Computed values

A hafnium-on-gallium substitution (Hf(Ga)) in GaP (charge -1, spin 1, about C3v symmetry, nucleus: Ga with 4 P at 2.34 to 2.37 Å, 3.91 Å from the atom with the most spin, mean of 3 alike) was studied in HSE06, where its spin-up minus spin-down electron count in the atom's Voronoi cell equals 0.024 electrons, its local s-channel spin population (PAW-sphere projection) equals 0.016 electrons, its p-orbital spin population in the atom's PAW sphere equals 0.007 electrons and its integrated d spin density inside the atomic PAW sphere equals 0.001 electrons.

Within r2SCAN on HSE06 geometries, the fluorine-nitrogen pair (F(O)–N(O)) in hafnon (HfSiO4) (charge -1, spin 1/2, about Cs symmetry, nucleus: O with 1 Si at 1.65 Å and 2 Hf at 2.08 to 2.25 Å, 1.65 Å from the atom with the most spin, mean of 2 alike) (remark: this charge is never the stable one; the sign means little, as η is near 1) is found to have a CQ(¹⁷O) of 2.53 MHz.

Within HISS, the Ga vacancy near the interface between Al2O3 and Ga-terminated GaAs(001) (site 0.8 Å inside GaAs from interface 1, where the upper (001) face of GaAs, terminated by cations, meets Al2O3, with 2 As and 2 O nearest neighbours) (remark: one site in one model; the same calculation in HSE06 missed its lab check) is found to have a disproportionation energy U_eff for 2 D^q → D^(q+1) + D^(q−1), q = -1 of 1.18 eV and a disproportionation energy U_eff for 2 D^q → D^(q+1) + D^(q−1), q = -2 of 0.21 eV.

Si–Si bond cleavage in SiH2(OH)-SiH3 (a cluster model of silicon) via acid hydrolysis with aqueous H3O⁺ (with 3 extra explicit water molecules and 1 M etchant, via an associative route other than the lowest route identified) was studied in LC-ωPBE-D3(BJ)/SMD//B3LYP-D4 (remark: this method missed its lab check; probably too high, as the hydronium must stay beside the bond), where its ΔG‡(25 °C, largest rise from reactants or any earlier minimum) equals 172.5 kJ/mol.

An O atom (bonded to 2 Ga and 1 Zn; to 3 Ga and 1 Zn without the defect; 2.88 Å from the defect) at an O vacancy holding one H (charge -1; as H on metal; the missing O was bonded to 3 Ga; nearest metals Ga at 1.6 Å, Ga at 2.1 Å, Ga at 2.2 Å, Zn at 3.2 Å and Ga at 3.6 Å) in amorphous Ga-Zn oxide (Ga:Zn = 5:1) was studied in HSE06 on r2SCAN geometries (remark: such values missed their lab check; a learned potential made the glass; metals trap two of the electrons), where its ¹⁷O QCC (C_Q) equals 5.66 MHz.

Within r2SCAN+rVV10, the etch step CCl4(g) → CCl3 (near the surface, with no covalent bond to it) + Cl (on 1 Ti), with the surface's Ti-O and Ti-O parted, where the CCl3 is held as a cation (CCl4 breaking its C-Cl bond) on pristine anatase TiO2(001) (1.28 nm² surface cell) (remark: the saddle may be that of another motion; the surface is metastable, as it has a lower form) is found to have a r(Cl-C) at the TS, bond broken of 3.37 Å and a lower bound for the TS imaginary mode (magnitude) of 48 cm^-1.

The band of the antisymmetric Al-F stretch of F bonded to two Al (one mode per cell) on amorphous Al2O3 with 7.2 F per nm² (1.1 nm² cell) was studied in PBEsol (remark: one small patch, and a learned potential made the glass), where its mean internuclear distance r of the bonds taking part in the stretch equals 1.791 Å.

Within r2SCAN with a full core hole, an O atom (neighbours Ga at 1.90 Å (which has 5 O), Ga at 2.01 Å (5 O), In at 2.17 Å (6 O), Ga at 2.19 Å (5 O); 2.4 Å from the defect) at an O vacancy (charge +2; the missing O was bonded to 1 In and 2 Ga; nearest metals In at 2.1 Å, Ga at 2.3 Å, Ga at 2.5 Å, Ga at 2.6 Å and Ga at 3.5 Å) in amorphous In-Ga-Zn-O (In:Ga:Zn = 2:3:1) (smeared by 1 eV, energy axis anchored to the peak position measured for ZnO) (remark: such values missed their lab check; a learned potential made the glass) is found to have an O K-edge absorption onset at a cross section of 0.25 Mb of 532.34 eV, a center of gravity of the O K-edge absorption from 528 to 548 eV of 538.72 eV, an O K-edge XAS peak position (1st of 2 peaks) of 534.8 eV and an O K-edge NEXAFS peak energy (2nd peak out of 2) of 540.8 eV.

A surface In atom (bonded to 3 As, and to C of the adsorbate; 0.1 Å below the adsorbate-free surface's top heavy atom) beside the adsorbed product of the step InMe3 → InMe2* + Me* on pristine InAs (110) facet (coverage = 0.64/nm2) was studied in HSE06 ΔSCF on r2SCAN+rVV10 geometries (remark: its lab check passed, but had no case like this; its calibration, in a metal, may not carry over; the product may have lower forms), where its In 3d5/2 core ionization energy (relative to the vacuum level of the surface with no adsorbate, calibrated using one experimental peak) equals 448.63 eV.

the reaction Mo(N(CH3)2)4* → Mo(CH3NCH2)(N(CH3)2)3* + H* on Si-terminated tetragonal MoSi2(112) precovered with 4.8 H per nm² (surface cell area 1.65 nm²) was studied in rev-vdW-DF2 (remark: this method missed its lab check on clean surfaces' barriers; the surface itself rearranges; the clean surface was searched harder than the layer; the clean surface's value is doubtful), where its TS energy shift, covered minus clean surface, gas-referenced equals -0.29 eV.

the aqueous cleavage of the Si-O bond of Si(CH3)2-O in the ring Si(CH3)2O(SiH2O) (a cluster model of a low-k organosilicate) by OH⁻ (1 M etchant, +3 explicit H2O, direct reaction, no adduct formed) was studied in r2SCAN-D4/SMD//B3LYP-D4 (remark: this method missed its lab check; the change with temperature is unreliable), where its decadic logarithm of the Eyring–Polanyi rate per bond in s⁻¹ at 80 °C with etchant at 1 mol dm⁻³ equals 6.1.

interstitial O near the Al2SiO5/GaN(0001) interface (0.0 Å into the amorphous Al2SiO5 from interface 2, the N face, (000-1), of GaN against Al2SiO5, bonded to 1 Al + 3 Ga at charge +2, bonded to 1 Ga + 2 Si at charge -2) was studied in HISS (remark: one site in one model; shallow levels aren't counted; includes a wider rearrangement of the stack; the defect moves or rebonds away from this site; its depth differs with its charge), where its lowest-energy charge state with the Fermi level at the GaN valence band edge equals 2 e and its q(EF = E_CBM), GaN equals -2 e.

the gas-phase ion-pair formation e⁻ + BPhCl2 → BCl2⁺ + Ph⁻ + e⁻ was studied in B2GP-PLYP-D3(BJ)//ωB97X-D3(BJ) (remark: not checked against measurements), where its reaction threshold energy from thermochemistry at 0 K equals 11.37 eV.

gaseous Co(cyclo[C(CHCH3)CHCHCHCH])(EtCp) was studied in PBE0-D3(BJ)//ωB97X-D3(BJ), where its relative energy of the singlet (triplet taken as zero) equals 39.9 kJ/mol.

Within LAK on r2SCAN geometries, a Zn atom (bonded to 4 O; 3.94 Å from the defect) at an O vacancy (charge 0; the missing O was bonded to 1 In and 3 Zn; nearest metals Zn at 1.5 Å, Zn at 1.7 Å, Zn at 1.8 Å, In at 2.8 Å and In at 2.9 Å) in a-InZnO (In:Zn = 1:2) (remark: such values missed their lab check; a learned potential made the glass) is found to have a ⁶⁷Zn quadrupolar coupling constant C_Q of 23.4 MHz.

An O atom (bonded to 1 In and 3 Zn; 3.96 Å from the defect) at interstitial H (charge +1; as a hydroxyl; nearest metals Zn at 2.4 Å, Zn at 2.4 Å, Zn at 2.6 Å, Zn at 2.6 Å and In at 2.7 Å) in a-InZnO (In:Zn = 1:5) was studied in r²SCAN (remark: such values missed their lab check; a learned potential made the glass; the sign means little, as η is near 1), where its ¹⁷O QCC (C_Q) equals -2.15 MHz and its quadrupole asymmetry parameter η equals 0.97.

An In atom (bonded to 5 O; to 4 O without the defect; 3.41 Å from the defect) at an O vacancy with one H 3.4 Å away (charge -1; as H on metal; the missing O was bonded to 3 In and 1 Zn; the metals nearest to the vacant site are Zn at 1.6 Å, In at 1.9 Å, In at 1.9 Å, In at 2.8 Å and In at 3.4 Å) in amorphous In-Zn oxide (In:Zn = 1:1) was studied in r²SCAN (remark: such values missed their lab check, which had only other elements; a learned potential made the glass; it may ionize in a larger cell; metals trap two of the electrons, and in HSE06 such forms are almost never as stable as charge +1), where its ¹¹⁵In quadrupole coupling C_Q (eQV_zz/h) equals -179 MHz and its quadrupole asymmetry parameter η equals 0.71.

the reaction Cu(dmap)2* → Cu(dmap)* + dmap* on Al-terminated θ-CuAl2(001) precovered with 5.5 C2H5 per nm² (1.83 nm² cell, dmap: 1-dimethylamino-2-propoxide) was studied in harmonic transition-state theory on r2SCAN+rVV10//rev-vdW-DF2 (remark: the same calculation in rev-vdW-DF2 missed its lab check on clean surfaces' barriers; the surface itself rearranges; the layer rearranges into a higher form than its reference, and a lower one may exist; any barrier to entering the layer is left out; may be too fast, as any rise to the separated fragments isn't counted), where its log10 of the unblocked reaction probability per gas-surface encounter at 300 °C (no blocking by the layer) equals -4.7.

Within r2SCAN+rVV10, an F atom (in F5W; bonded to W; F-W 1.86 Å) of reacted WF6 (split into F5W (on Ge and Si) and F (on Si)) on bare Si0.5Ge0.5(100) in the p(2×2) buckled-dimer reconstruction (coverage = 0.82/nm2) (remark: one random arrangement of the alloy; other products may be lower) is found to have a vertical offset Δz from the highest non-H atom of the pre-adsorption surface of 3.0 Å.

interstitial H near the SiO2/GaN(1-100) interface (5.3 Å into GaN from interface 1, bonded to 1 N in charge state +1 and to 3 Ga in charge state -1) was studied in HISS (remark: one site in one model; its depth differs with its charge; the same calculation in HSE06 missed its lab check), where its disproportionation energy U_eff for 2 D^q → D^(q+1) + D^(q−1), q = 0 equals -1.85 eV.

Within G0W0@ωB97X-D3(BJ)//ωB97X-D3(BJ), gaseous MoCl2Br (name: bromodichloromolybdenum) (remark: not checked against measurements) is found to have an ionisation energy of occupied level 13, counted from the highest, degenerate levels grouped of 14.0 eV, an ionisation energy of occupied level 14, counted from the highest, degenerate levels grouped of 24.3 eV and an ionisation energy of occupied level 15, counted from the highest, degenerate levels grouped of 25.0 eV.

The etch step (*Si)3SiBr + HCl(g) → (*Si)2SiBrCl + *SiH (HCl breaking the Si-Si back bond) on Si(111) with a monolayer of H (one on each outermost Si atom) (1.15 nm² surface cell) was studied in transition-state theory on HSE06-D3(BJ)//r2SCAN+rVV10 (remark: r2SCAN+rVV10 missed its lab check on barriers; a higher saddle may lie on the way; a lower path may exist; other bonds change too), where its log10(r/s⁻¹) for barrier crossing per vacant site from the gas at 1 Torr and 25 °C equals -30.4, its log10(r/s⁻¹) for barrier crossing per vacant site from the gas at 1 Torr and 250 °C equals -16.2, its log10(r/s⁻¹) for barrier crossing per vacant site from the gas at 1 Torr and 600 °C equals -8.5, its log₁₀[k(25 °C)/s⁻¹] for reaction from the adsorbed complex equals -24.8 and its log₁₀[k(250 °C)/s⁻¹] for reaction from the adsorbed complex equals -9.2.

gaseous ICN (name: cyanogen iodide) was studied in G0W0@ωB97X-D3(BJ)//ωB97X-D3(BJ), where its ionisation energy of occupied level 1, counted from the highest, degenerate levels grouped equals 11.1 eV, its ionisation energy of occupied level 2, counted from the highest, degenerate levels grouped equals 13.5 eV, its ionisation energy of occupied level 3, counted from the highest, degenerate levels grouped equals 13.8 eV and its ionisation energy of occupied level 4, counted from the highest, degenerate levels grouped equals 16.9 eV.

The vacancy-fluorine pair (V(Si)–F(i)) in 4H-SiC (P63mc) (Si(k) site, total magnetization 1 μ_B (q = -2) and 0 μ_B (q = -3)) was studied in DD-r2SCAN, where its mass-weighted lattice relaxation ΔQ between the -2 and -3 charge states equals 1.23 amu^½ Å and its maximum displacement of any atom between the q = -2 and q = -3 geometries equals 0.21 Å.